crystal  space group  theory  remark  result  observed
Ti6In2CN  Fm-3m  DFT-r2SCAN  -  ΔE_f -0.83 eV atom⁻¹  -
Ba2CaSnTe4  P2/m  DFT-PBEsol  doubtful  hole effective mass m_h* harmonically averaged over directions 0.624 m_0  -
ordered ZrIn0.5Al0.5  P4/mmm, #123  WC  -  N(E) within ~0.2 eV of E_F 0.742 states/eV per atom; Fermi-surface average of v_F 3.946 10⁵ m/s  -
Zn4CdSSe4  I-4m2, #119  PET-OMAD-S+D3(BJ) (machine-learned potential)  -  incompressibility 67 GPa  -
Fe2CaAs2  P-3m1, #164  DFT-r2SCAN  not the ground state  N(E) within ~0.2 eV of E_F 0.536 states/eV per atom; spin polarisation of the electronic states near the Fermi level -6.88 %; highest spin moment of any atom 3.010 μ_B  Fe2CaAs2 (orthorhombic): ordered moment 0.8 μB (for Fe, antiferromagnetic low-temperature phase)
Sc3C  R-3m, #166  DFT-r2SCAN  -  N(E) within ~0.2 eV of E_F 1.247 states/eV per atom; Fermi-surface average of v_F 1.550 10⁵ m/s; direction-averaged Drude plasma frequency 2.436 eV; ω_p (basal plane) 2.627 eV; Drude plasma energy ħω_p along the c axis 2.000 eV; orientationally averaged ρλ figure of merit 15.09 10⁻¹⁶ Ω m²  -
InRuBa2O6  Fm-3m, #225  PBEsol+SOC  not the ground state  net magnetic moment μ 0.30 μ_B/atom  -
LiO  P-6m2, #187  PET-OMAD-S (machine-learned potential)  -  ΔE (vs. C2/m phase) 11.67 meV/atom  -